HSE06 hybrid DFT gives an O vacancy near the Al2O3/4H-SiC(0001) interface (3.1 Å into amorphous Al2O3 from interface 2 (C face, (000-1), of 4H-SiC), site bonded to 3 Al) (remark: one site in one model; a lower structure may be missing; this method missed its lab check; includes rebonding) a vertical level above valence band of 4H-SiC (charge +2 to +1) of 2.84 eV, a relaxation energy after the vertical transition (charge +2 to +1) of 1.82 eV, a vertical level above valence band of 4H-SiC (charge +1 to +2) of -0.05 eV, a relaxation energy after the vertical transition (charge +1 to +2) of 1.07 eV and a mass-weighted displacement ΔQ between the charge states (+2/+1) of 4.4 amu^½ Å.
r2SCAN molecular dynamics gives the recoil ejection of Br from the surface of HBr/Si(100) at a coverage of 3.4 HBr per nm² (starting from the clean p(2×2) buckled-dimer surface) (individual trajectory of bromine recoiling perpendicularly outward from the very top of the slab, initial kinetic energy 5.01 eV, 1 Br–Si bond to the surface, 0 K, 1.18 nm² cell) a kinetic energy of the Br along the normal (at 16.19 fs) of 4.17 eV, a kinetic energy of the Br along the normal (at 33.79 fs) of 3.00 eV, a kinetic energy of the Br along the normal (at 53.59 fs) of 2.00 eV, a kinetic energy of the Br along the normal (at 77.79 fs) of 1.19 eV and a kinetic energy of the Br along the normal (at 110.79 fs) of 0.74 eV.
GGA-PBEsol gives W on Si's site in NbSi2 [P6222] (remark: not checked against measurements) a formation energy relative to that of W's most stable site (extreme Nb-rich limit, where a native defect costs no energy) of 0.00 eV, a formation energy relative to that of W's most stable site (extreme Si-rich limit, where a native defect costs no energy) of 6.33 eV and a formation energy relative to that of W's most stable site (chemical potentials midway between their two extremes) of 3.06 eV.
rev-vdW-DF2 predicts that the reaction Ta(HBr)N* → TaN* + HBr* on N-terminated ε-TaN(10-11) (remark: this method missed its lab check; further bonds break past the saddle) has an activation barrier from the adsorbed reactant of 0.80 eV.
r2SCAN on r2SCAN+rVV10 geometries predicts that the reaction Si-OH + NH3 → Si-NH2 + H2O of one molecule with one Si-OH bond in SiO2 glass with six Si atoms per OH group (represented by Si36O75H6) (attack at Si with 4 O nearest neighbors, breaking a typical 1.61 Å bond to O, which has 1 H and 1 Si as neighbors and a bond angle of 125°) (remark: not checked against measurements; the glass is a bond-switching model) has an energy of the molecule beside the bond before it reacts (relative to the free gas and the empty glass) of 0.08 eV.
transition-state theory on optB88-vdW//r2SCAN+rVV10 predicts that the reaction [C5H7O2]* + Mo(C6H6)2 → [C5H7O2]Mo(C6H6)* + C6H6 at a full inhibitor layer of acetylacetone (enol) (bound by Hacac → C5H7O2* + ½ H2; 2.7 per nm²) on clean W(110) (supercell area 1.48 nm², p_gas = 10 Pa) (remark: not checked against measurements; from a constrained structure, not a true saddle; with estimated vibrations) has a Arrhenius activation energy of the reaction from the adsorbed state (250 °C) of 1.88 eV and a log10 of the rate constant of the reaction from the adsorbed state in s⁻¹ (250 °C) of -7.1.
r2SCAN+rVV10 gives sphalerite-structure Ga0.75Sc0.25N:La (2.08 at.% of cations) (zero external stress, random alloy modelled by one Ga35Sc12LaN48 SQS) (remark: not checked against measurements) a lattice constant a of 4.605 Å.
r2SCAN+rVV10 predicts that the reaction MoF6 → MoF5* + F* at a full inhibitor layer of acetic acid (bound by AcOH + NH2* → C2H3O2* + NH3; 4.3 per nm²), less one molecule per cell, on NH2/NH-terminated amorphous Si3N4 (4.3 NH2/nm², 4.3 NH/nm²) (1.16 nm² supercell) (remark: one patch of a glass that a learned potential made; the slab has a lower form) has a reacting Mo-N distance at the transition state of 2.02 Å, a reacting F-Si distance at the transition state of 1.80 Å, a reacting Mo-F distance at the transition state of 2.22 Å and a reacting N-Si distance at the transition state of 2.13 Å.
r2SCAN+rVV10 gives one Pt atom on free-standing monolayer h-BN with a single B vacancy (where it lands) a Bader charge of Pt of 0.80 e, a Hirshfeld moment of Pt of 0.58 μB, a net spin moment of 1 μB and a shortest Pt-N distance of 1.91 Å.
HISS gives N on O's site in amorphous InGaZnO4 (cooled at 270 K/ps) (at an O site originally bonded to Ga at 1.89 Å, Zn at 2.04 Å, Zn at 2.04 Å, Zn at 2.10 Å) (remark: a learned potential made the glass; not checked against measurements, and a related check on crystals missed; a single hole may be bound too weakly; one site in one model; may include the glass's own relaxation) a transition level below conduction band (+1/0) of 1.01 eV, a transition level below conduction band (0/-1) of 1.26 eV, a transition level above valence band (+1/0) of 2.32 eV and a transition level above valence band (0/-1) of 2.08 eV.
HSE06 (partly with r2SCAN force constants) + T-matrix and Boltzmann transport gives Si-site Au (AuSi) in zinc-blende GeSi (ordered model, q = -1, without phonon-carrier scattering) (remark: the same calculation in r2SCAN missed its lab check on dopants that give free carriers; rough, as it's largely extrapolated to long waves; rough, as its electronic state depends on the k-points; the real, disordered material conducts heat much less well; the force constants are rough) a lattice thermal conductivity at 300 K (1e21 defects/cm³) of 8.22 W/(m K).
HSE06 hybrid DFT predicts that F adsorbed on a freestanding phosphorene monolayer (remark: not checked against measurements) has a formation energy when neutral (from F2 gas) of -1.88 eV.
r2SCAN+rVV10 predicts that the reaction Si-O + HF → Si-F + H-O of one molecule with one Si-O bond in densified glassy SiO2 (at the top of the barrier, for one 1.65 Å bond picked for a low TS, first shell of attacked Si: 4 O, of leaving O: 2 Si, angle at that O: 124°) (remark: the glass is a bond-switching model) has a Bader charge of the attacked Si of 3.26 e, a Bader charge of the leaving O of -1.58 e, a Bader charge of the molecule's F of -0.79 e and a Bader charge of the transferred H of 0.71 e.
HSE06 hybrid DFT gives F on O's site in amorphous In-Ga oxide (In:Ga = 2:1) (at an O site originally bonded to Ga at 1.90 Å, In at 2.03 Å, In at 2.18 Å) (remark: a learned potential made the glass; not checked against measurements; one site in one model) a reaction energy of filling the O vacancy (negative if favourable) (from ½F2, charge 0 when empty and +1 when filled, Fermi level at the conduction band minimum) of -4.52 eV and a reaction energy of filling the O vacancy (negative if favourable) (from ½F2, charge +2 when empty and +1 when filled, Fermi level at the conduction band minimum) of -4.14 eV.
RPBE gives the Σ49 (9-14)[11-2] symmetric tilt grain boundary in fcc Ir (remark: not checked against measurements; the work of separation may be too high; may not be converged) a work of separation of 3.79 J/m².
TASK on r2SCAN geometries predicts that bulk InAs (F-43m) in which 1.56% of the arsenic sites are occupied by germanium (impurity density 2.8×10²⁰ cm⁻³) (neutral dopants in a periodic supercell, lattice constants fixed at the undoped r2SCAN+rVV10 values, without SOC) (remark: not checked against measurements) has a Fermi level below the valence band edge (undoped host with as many holes in jellium) of 0.119 eV.
PBEsol on rescaled r2SCAN geometries gives a free-standing 1.18 nm thick (111) film of Mo [Im-3m] (13 atomic layers) a density of states at the Fermi level of 0.657 states/(eV atom).
r2SCAN+rVV10 predicts that Hf(NEtMe)4 adsorbed on fluorinated monoclinic ZrO2(-111), with 18.0 F per nm² (adsorbed as the whole molecule, 0.75 per square nanometre) (remark: partly dissociated, with a bond stretched by over 18%; the surface is metastable, as it has a lower form; a bond of the surface opens) has a net Bader charge on the adsorbate of 0.37 e and a vacuum level shift on adsorption of -1.67 eV.
ωB97M(2) with measured sublimation enthalpies predicts that the reaction Ru(cod)(CO)3(g) + 2 chd(g) → Ru(s) + 10/3 C6H6(g) + 3 CO(g) + 4 H2(g) (chd: 1,3-cyclohexadiene, cod: 1,5-cyclooctadiene) (remark: the same calculation in ωB97M-V missed its lab check) has a reaction enthalpy at 298 K of 1.61 eV.
rev-vdW-DF2//r2SCAN+rVV10 predicts that bis(ethylcyclopentadienyl)ruthenium adsorbed on a full inhibitor layer of trichloro(propyl)silane (bound by Si(nPr)Cl3 → SiC3H7Cl2* + Cl*; 2.0 per nm²), less one molecule per cell, on clean Cu(111) (1.48 nm² supercell) (remark: not checked against measurements) has a molecular adsorption energy (negative if bound) of -1.07 eV.
HSE06 on r2SCAN geometries gives bulk GaAs (F-43m) in which 3.12% of the arsenic sites are occupied by germanium (impurity density 6.9×10²⁰ cm⁻³) (neutral dopants arranged periodically, fixed undoped r2SCAN cell, without spin-orbit interaction) (remark: not checked against measurements) a dopant scattering potential for holes (rms matrix element times cell volume, between states 0.55 Å⁻¹ apart and 0.27 eV from the band edge) of 81 eV Å³.
rev-vdW-DF2//r2SCAN+rVV10 predicts that the reaction O-[C4H12NSi]* + HfCp(OMe)3 → O-Hf(C5H5)(OMe)2* + [C4H12NSi]OMe (HfCp(OMe)3 = (cyclopentadienyl)trimethoxohafnium) at a full inhibitor layer of bis(dimethylamino)dimethylsilane (bound by SiMe2(NMe2)2 + H* → SiC4H12N* + C2H7N; 1.7 per nm²) on amorphous HfO2 surface with an OH density of 6.7 nm⁻² (1.19 nm² supercell) (remark: not checked against measurements; one patch of a glass that a learned potential made) has a reaction energy (from the separated reactants to the adsorbed products) of 0.19 eV and a reaction energy (from the separated reactants to the separated products) of 0.19 eV.
HSE06 hybrid DFT predicts that an N vacancy near the interface of SiO2 on Si3N4 (interface 2, depth 2.4 Å into a-Si3N4, 3 silicon neighbors) (remark: one site in one model; this method missed its lab check) has an isotropic Si-29 hyperfine coupling of the atom with the most spin (charge state 0) of -776.0 MHz.
r2SCAN meta-GGA gives F at an interstitial site (F_i) in B-Ta2O5 (remark: the spin is unsure; a lower state may be missing) a unpaired electrons (charge -1) of 0.0.
r2SCAN meta-GGA predicts that an O atom (bonded to 2 Ga and 1 Zn; to 3 Ga without the defect; 3.89 Å from the defect) at interstitial H (charge +1; as a hydroxyl; nearest metals Ga at 2.5 Å, Ga at 2.5 Å, Zn at 2.5 Å, Zn at 2.5 Å and Ga at 2.6 Å) in amorphous Ga-Zn oxide (Ga:Zn = 5:1) (remark: such values missed their lab check; a learned potential made the glass; includes a lasting rearrangement of the glass; the sign means little, as η is near 1) has a quadrupole coupling C_Q of ¹⁷O of -4.94 MHz and a field-gradient asymmetry η of 0.97.
ωB97M-V//ωB97X-D3(BJ) predicts that the electron-induced heterolysis GaCl2(NH2) → GaCl2⁺ + NH2⁻ in the gas phase (remark: not checked against measurements) has a thermochemical threshold energy at 0 K of 11.13 eV.
transition-state theory on r2SCAN+rVV10 (no better than guessing on published processes) gives the initial uptake of tricarbonyl(trimethylenemethane)ruthenium after the inhibitor pyridine (100 Pa; a layer with a one-molecule gap in each cell wherever it stays) on pristine TiN(100) against an amorphous SiO2 surface carrying 4.1 OH groups per nm² (p_precursor = 10 Pa) (remark: this method missed its lab check on sticking probabilities; first steps on ideal surfaces, not a film's selectivity; one patch of a glass that a learned potential made; the reference surface relaxed to a lower form; the slab has a lower form; this approach missed its lab check on selectivity; uptake on TiN(100) may be too low) a log10 of the uptake rate on TiN(100) over that on SiO2 (150 °C) of -15.7.
r2SCAN meta-GGA predicts that F on O's site in amorphous In-Zn oxide (In:Zn = 1:5) (charge +1, as a fluoride ion, with F bonded to Zn at 2.05 Å, Zn at 2.07 Å, Zn at 2.16 Å) (remark: a learned potential made the glass) has a highest harmonic wavenumber of the defect's atoms, with the host held of 352 cm-1 and a Bader charge of that F of -0.81 e.
HSE06 hybrid DFT predicts that Li at an interstitial site (Li_i) in quartz-type GeO2 (ground-state configuration along the migration path) (remark: not checked against measurements) has a relaxation volume (charge +1, Fermi level at the valence band top) of 5.5 Å³ and a relaxation volume (charge +1, Fermi level at the conduction band bottom) of 14.5 Å³.
ωB97M(2)//PBE0-D3(BJ) predicts that the gas-phase reaction S(OMe)2 → SH(OMe) + HCHO (remark: not checked against measurements) has an activation enthalpy at 298 K (one step) of 343.6 kJ/mol.
r2SCAN+rVV10 gives wurtzite Al0.67Sc0.33N alloyed with Lu at 16.7% of the cation sites (zero external stress, random alloy modelled by one Al24Sc16Lu8N48 SQS) a density of 4.820 g/cm³, an effective polar phonon frequency (perpendicular to c) of 576 cm-1 and an effective polar phonon frequency (along c) of 425 cm-1.
HSE06 hybrid DFT gives H-decorated O vacancy near the interface of amorphous HfO2 on amorphous In3GaZn2O8 (a-In3GaZn2O8 side of interface 1, d = 0.5 Å) (remark: one site in one model; a lower structure may be missing; the passivant doesn't stay bonded at the defect; not checked against measurements) a binding energy (positive if bound) relative to interstitial H 6.3 Å into the amorphous In3GaZn2O8 (Fermi level at the VBM of amorphous In3GaZn2O8) of -0.44 eV and a binding energy (positive if bound) relative to interstitial H 6.3 Å into the amorphous In3GaZn2O8 (Fermi level at mid-gap of amorphous In3GaZn2O8) of -0.44 eV.